First-principles data

Compound & Symmetry & Functional & Density of states N(E) averaged over approximately E$_{F}$ ± 0.4 eV [states/eV per atom] \\
\hline
MoW$_{2}$NbS$_{8}$ & Cm, no. 8 & GFN1-xTB (tight binding) & 0.296 \\